{"compound": "scission of surface-bound Mo(C6H6)(CO)3 into surface-bound Mo(C6H6)(CO)2 and CO on Mo(110)", "method": "r2SCAN+rVV10//rev-vdW-DF2", "remark": "this method puts whole depositions too far uphill", "energy change of the surface reaction, each species adsorbed on its own [eV]": -0.34}
{"compound": "RhCp(CO)2 adsorbed on Rh(111) precovered with 5.7 NH per nm²", "system": "1.57 nm² cell", "method": "rev-vdW-DF2", "net adsorbate charge (Bader partitioning of the electron density) [e]": -0.38, "change in surface work function after adsorption [eV]": 0.08, "upper end of the adsorbate's harmonic vibrational spectrum [cm⁻¹]": 3156}
{"compound": "rutile SnO2", "space_group": "P42/mnm", "system": "N interstitial", "method": "HSE", "distance between N and its nearest neighbor O in the +3 charge state [Å]": 1.25, "distance between N and its nearest neighbor O in the +2 charge state [Å]": 1.33, "distance between N and its nearest neighbor O in the +1 charge state [Å]": 1.20, "distance between N and its nearest neighbor O in the 0 charge state [Å]": 1.32}
{"compound": "decomposition of surface-bound CH3CHOH to surface-bound CH2CHOH and hydrogen adatom on Ir(111)", "method": "harmonic transition-state theory on rev-vdW-DF2", "remark": "this method missed its lab check on barriers", "log10(k_f/s⁻¹) at 200 °C": 7.8, "log10(k_f/s⁻¹) at 300 °C": 8.6, "log10(k_f/s⁻¹) at 400 °C": 9.2, "base-10 logarithm of the per-site reverse rate constant in s⁻¹ at 300 °C and unit coverages": 6.2}
{"compound": "α-quartz SiO2", "system": "complex of a B dopant on a Si site and an As dopant on a Si site, charge 0, C1 symmetry, local vibrational mode: the 3rd highest of 3, in a phonon gap", "method": "PBEsol at r2SCAN's lattice", "remark": "its lab check passed, but had no case like this; the structure may be metastable in r2SCAN", "vibrational frequency in the harmonic approximation [cm⁻¹]": 919}
{"compound": "beta-Si3N4", "system": "As dopant on a Si site, charge 0, spin 1/2, about Cs symmetry, nucleus: As with 4 N at 1.84 to 1.93 Å, part of the defect and with the most spin", "method": "PBEsol on HSE06 geometries", "remark": "this charge is never the stable one", "⁷⁵As NQCC [MHz]": -34.6, "spin density integrated over the atom's Voronoi cell [electrons]": 0.285}
{"compound": "bare Si(100), with buckled dimers (p(2×2))", "system": "Ge atom (in Cl2Ge; bonded to 2 Cl, and to Si of the surface) of reacted GeCl4 (split into Cl2Ge (on Si) and 2 × Cl (on Si)), coverage 0.85 per nm²", "method": "PBEsol ΔSCF on r2SCAN+rVV10 geometries", "remark": "not checked against measurements; a 3p hole stands in for the 3d one; other products may be lower; less sure, as electrons probably drifted into a level that the hole pulls down", "ΔBE(Ge 3d5/2) vs. gas-phase GeCl4 (reference Ge bonded to 4 Cl) [eV]": -3.61}
{"compound": "gas-phase reaction Al(CH2CHCH2)Cl2 → AlHCl2 + CH2CCH2", "method": "r2SCAN+rVV10//PBE0-D3(BJ)", "remark": "the same calculation in ωB97M-V missed its lab check on main-group barriers; a bond opens before this saddle, over an unknown barrier", "Eyring activation enthalpy at 298 K (single step) [kJ mol⁻¹]": 174.9}
{"compound": "polar o-ZrO2 co-doped on the cation sublattice with Y (6.25%) and Ta (6.25%)", "system": "+2% biaxially strained (001) film, disorder represented by a single Zr28Y2Ta2O64 SQS, concerted polarization flip along the tetragonal pathway", "method": "HSE06 on r2SCAN+rVV10 geometries", "remark": "the band's highest image may be no saddle; the tetragonal structure is no minimum here, so the path may pass by others", "calculated bandgap (at the transition state) [eV]": 5.55}
{"compound": "Zr5Ni4Al", "space_group": "P4/m", "system": "r2SCAN structure", "method": "r2SCAN with spin–orbit coupling", "ρλ along the a axis at constant λ [×10⁻¹⁶ Ω m²]": 26.9, "ρλ along the c axis at constant λ [×10⁻¹⁶ Ω m²]": 13.7, "resistivity-mean free path product ρλ in the constant-λ approximation (from the orientationally averaged conductivity) [×10⁻¹⁶ Ω m²]": 20.3}
{"compound": "gaseous InF3(CO)", "system": "name: carbonyltrifluoroindium", "method": "r2SCAN-D4//ωB97X-D3(BJ)", "remark": "not checked against measurements", "vertical ionisation energy (VIE) [eV]": 12.36, "AIE (cation rearranges) [eV]": 11.25, "vertical electron affinity [eV]": 0.92}
{"compound": "amorphous InGaZnO4 with a surface OH density of 6.9 nm⁻²", "system": "reacted HBr (split into Br (on Ga) and H (on O)), surface concentration Γ = 0.86 nm⁻²", "method": "r2SCAN on r2SCAN+rVV10 geometries", "remark": "one small patch, and a learned potential made the glass; the surface is metastable, as it has a lower form; other products may be lower", "change in the vacuum energy level from the adsorbate-free to the adsorbate-covered surface [eV]": 0.37}
{"compound": "In-Ga-Zn oxide (amorphous, 1:3:2 metal atomic ratio)", "system": "O atom (of a hydroxyl; neighbours Zn at 2.03 Å (which has 5 O), In at 2.11 Å (6 O), Zn at 2.23 Å (6 O); H at 0.967 Å; 0.97 Å from the defect) at interstitial H (charge +1; as a hydroxyl; nearest metals Zn at 2.4 Å, In at 2.4 Å, Zn at 2.5 Å, Zn at 2.7 Å and Zn at 2.7 Å), broadened by 1 eV, energy scale aligned to the experimental peak of ZnO", "method": "r2SCAN with a full core hole", "remark": "such values missed their lab check; a learned potential made the glass", "O K-edge absorption threshold (taken at a cross-section of 0.25 Mb) [eV]": 533.34, "O K-edge XAS centroid (528–548 eV) [eV]": 539.29, "location of the 1st of 3 maxima in the O K-edge absorption cross-section [eV]": 535.0, "O K-edge NEXAFS peak energy (2nd peak out of 3) [eV]": 537.4, "energy of the 3rd of 3 absorption maxima at the oxygen K edge [eV]": 540.9}
{"compound": "Li3Pb", "space_group": "Fm-3m", "system": "geometry optimized at the r²SCAN level", "method": "LAK", "ρλ at constant λ [×10⁻¹⁶ Ω m²]": 12.8}
{"compound": "porous organosilicate glass (SiCOH) with two methyl groups to three Si (modelled as Si27C18O45H54)", "system": "one Xe atom, at one cell's lowest site, centred 2.48 Å from the nearest atom of the undisturbed glass, closest contact Xe to H 3.18 Å", "method": "r2SCAN on r2SCAN+rVV10 geometries", "remark": "not checked against measurements; the glass is a bond-switching model", "solution energy (relative to the free gas, negative if bound) [eV]": -0.04}
{"compound": "C6H6 on Al-terminated γ-TiAl(110)", "method": "detailed balance with unit sticking on optB88-vdW//rev-vdW-DF2", "remark": "the same calculation in rev-vdW-DF2 missed its lab check on binding energies", "log10 of the desorption rate constant in s⁻¹ at 200 °C": 9.6, "log10 of the desorption rate constant in s⁻¹ at 300 °C": 10.5, "log10 of the desorption rate constant in s⁻¹ at 400 °C": 11.1}
{"compound": "MFM capacitor at 0 V (ferroelectric: Pca21 ZrO2 (111), both electrodes: Rh (111))", "system": "6 cation planes thick, fcc Rh strained to fit the film, abrupt single-domain model, polarization counted from cubic fluorite, at the interface that the polarization points away from", "method": "r2SCAN+rVV10", "remark": "not checked against measurements", "d_int (last cation plane of the film to first plane of the electrode) [Å]": 2.88, "buckling of the first electrode layer [Å]": 0.15, "net Bader charge on the half of the electrode adjacent to the interface [e/nm²]": 0.98, "mean Bader charge on the outermost oxygen atoms of the film [e]": -1.23, "signed distance from the film's outermost cation plane to its outermost oxygen atom (outward positive) [Å]": 0.99}
{"compound": "gaseous TeHI⁺", "system": "doublet, cation of: hydridoiodotellurium", "method": "ωB97X-D3(BJ)", "Hirshfeld charge on Te [e]": 0.61, "Hirshfeld charge on H [e]": 0.08, "Hirshfeld charge on I [e]": 0.32, "Hirshfeld spin population ρ_spin(Te)": 0.71, "Hirshfeld spin population ρ_spin(H)": 0.01, "Hirshfeld spin population ρ_spin(I)": 0.28}
{"compound": "clean (0001) surface of ruthenium", "system": "RuO4 adsorbed on a full inhibitor layer of pyridine (bound by pyridine → pyridine*; 2.5 per nm²), 10 Pa gas pressure, 1.57 nm² cell", "method": "transition-state theory on optB88-vdW//r2SCAN+rVV10", "remark": "not checked against measurements; with estimated vibrations", "log10 of the equilibrium site occupancy (fraction of sites) by the intact molecule at 250 °C, neglecting reactions": 0.0}
{"compound": "gaseous Ir(C6H10)(C5H5) (C6H10 has SMILES C=C(C)C(=C)C)", "system": "from the crystal with space group P21/c, 4 formula units per primitive cell, hypothetical packing copied from the Co analogue", "method": "rev-vdW-DF2", "μ [D]": 1.17, "lowest harmonic wavenumber [cm⁻¹]": 26, "mean distance between bonded iridium and carbon atoms [Å]": 2.191}
{"compound": "bare RuAl(110)", "system": "surface Ru atom (bonded to 6 Al and 4 Ru, and to N of the adsorbate; 0.2 Å above the adsorbate-free surface's top heavy atom) beside reacted SiH(NMe2)3 (split into C6H18N3Si (on Ru) and H (on Ru)), coverage 1.00 per nm²", "method": "r2SCAN+rVV10", "remark": "other products may be lower", "min. Ru-Al bond distance [Å]": 2.56, "d_max(Ru–Al) [Å]": 2.70, "shortest Ru–Ru bond length [Å]": 3.00, "longest Ru–Ru bond length [Å]": 3.12, "Ru–N bond length to the adsorbate [Å]": 2.25}
{"compound": "Be in place of Al at the 180° domain wall on (11-20) in wurtzite AlN", "system": "the armchair inversion boundary, charge -1, one defect per 107 Å² of wall", "method": "PBEsol on r2SCAN+rVV10 geometries", "remark": "not checked against measurements; uncorrected for its images' field, which can attract the wall", "binding energy between defect and domain wall, E_b > 0 for attraction [eV]": 0.117, "abs(ΔE) between the two domains [eV]": 0.000}
{"compound": "added Rh atom in a-W64B20N16", "system": "relaxed from the largest voids, site-averaged", "method": "PBEsol on r2SCAN geometries", "remark": "not checked against measurements; a learned potential made the glass", "dissolution energy relative to bulk Rh [eV]": 0.10}
{"compound": "F-covered monoclinic ZrO2(-111), 18.0 F atoms/nm²", "system": "reaction Zr* + 4 F* + HI(g) → Zr vacancy + ZrF3I(g) + HF(g) at a top Zr atom (originally bonded to already come out onto the surface, 6.4 Å from its site, and has 6 F), restructured surface, 1.33 nm² supercell", "method": "rev-vdW-DF2//r2SCAN+rVV10", "remark": "r2SCAN+rVV10 missed its lab check on which materials etch; the surface has many rebuilt forms, and lower ones may exist; the surface is metastable, as it has a lower form", "ΔE_overall per atom removed [eV]": 2.38}
{"compound": "gas-phase ion-pair formation e⁻ + TaF4(NHMe) → TaF3(NHMe)⁺ + F⁻ + e⁻", "method": "ωB97M-V//ωB97X-D3(BJ)", "remark": "not checked against measurements", "thermochemical reaction threshold ΔE(0 K) [eV]": 9.43}
{"compound": "added Rh atom in a-ZrB2", "system": "relaxed from the largest voids, site-averaged", "method": "RPBE on r2SCAN geometries", "remark": "not checked against measurements; a learned potential made the glass", "dissolution energy relative to bulk Rh [eV]": -0.71}
{"compound": "amorphous HfO2 (6.7 F nm⁻²)", "system": "ligand transfer F* + Ga(NMe2)3 → NMe2* + GaF(NMe2)2, which hands NMe2 to a top Hf atom (originally bonded to 5 F and 1 O), simulation cell with a 1.19 nm² cross-section parallel to the surface", "method": "rev-vdW-DF2//r2SCAN+rVV10", "remark": "not checked against measurements; one patch of a glass that a learned potential made; the product has a lower form; the surface is metastable, as it has a lower form", "ΔE_rxn (separated reactants → separated products) [eV]": 0.35, "E_des(product) [eV]": 1.08}
{"compound": "the reaction AlH3Br* + TiBr3* → TiHBr3* + AlH2Br* on Al-terminated Al3Ti(110)", "method": "harmonic transition-state theory on optB88-vdW//rev-vdW-DF2", "remark": "the same calculation in rev-vdW-DF2 missed its lab check on barriers; the program warned about an electronic state; no saddle was found on the path", "common logarithm of the rate constant of the forward reaction in s⁻¹ per site, at 200 °C and unit coverages": 10.9, "common logarithm of the rate constant of the forward reaction in s⁻¹ per site, at 300 °C and unit coverages": 11.4, "common logarithm of the rate constant of the forward reaction in s⁻¹ per site, at 400 °C and unit coverages": 11.7}
{"compound": "the gas-phase protolysis Ti(N(CH3)2)4 + CH3OH → Ti(N(CH3)2)3(CH3O) + HN(CH3)2", "method": "transition-state theory with Eckart tunneling on ωB97M-V//ωB97X-D3(BJ)", "remark": "this method missed its lab check on rates; overstated, as the saddle lies below the reactants", "log₁₀ of the second-order rate constant (cm³ molecule⁻¹ s⁻¹) in the infinite-pressure limit at 100 °C": -15.1, "log₁₀ of the second-order rate constant (cm³ molecule⁻¹ s⁻¹) in the infinite-pressure limit at 200 °C": -15.0, "log₁₀ of the second-order rate constant (cm³ molecule⁻¹ s⁻¹) in the infinite-pressure limit at 300 °C": -15.0, "log₁₀ of the second-order rate constant (cm³ molecule⁻¹ s⁻¹) in the infinite-pressure limit at 400 °C": -14.9}
{"compound": "gas-phase reaction AuCl(CO)⁻ → Au(CO)⁻ + Cl", "method": "ωB97M-V//ωB97X-D3(BJ)", "remark": "not checked against measurements; unsure, as CCSD(T) disagrees", "D(0 K) [eV]": 3.94}
{"compound": "La2Rh3Si5", "space_group": "Ibam", "system": "r2SCAN-relaxed structure, c < a < b", "method": "r2SCAN + Boltzmann transport with a constant mean free path", "remark": "not checked against measurements", "transverse orbital magnetoresistance Δρ/ρ at Bλ = 100 T nm (averaged over three axes) [%]": 6.3, "transverse orbital magnetoresistance Δρ/ρ at Bλ = 1000 T nm (averaged over three axes) [%]": 120, "three-axis-averaged longitudinal orbital magnetoresistance at Bλ = 100 T·nm [%]": 3.2, "three-axis-averaged longitudinal orbital magnetoresistance at Bλ = 1000 T·nm [%]": 40}
{"compound": "a shorted capacitor of tetragonal (P4mm) BaTiO3 (001) between Pt(001) electrodes", "system": "17 cation planes thick, ending in BaO, at -2% biaxial strain, fcc Pt strained to fit the film, abrupt single-domain model", "method": "TASK on r2SCAN+rVV10 geometries", "remark": "the same calculation in HSE06 missed its lab check", "n-type SBH (polarization away from the interface) [eV]": 0.58, "electron barrier height for polarization directed toward the interface [eV]": 1.07, "hole barrier height for polarization directed away from the interface [eV]": 2.11, "hole barrier height for polarization directed toward the interface [eV]": 1.62}